amorphous Si81Zr19 oxide | r²SCAN+rVV10 (remark: a learned potential made the glass) | harmonic heat capacity at 500 K 0.831 J/(g K) | harmonic heat capacity at 600 K 0.882 J/(g K)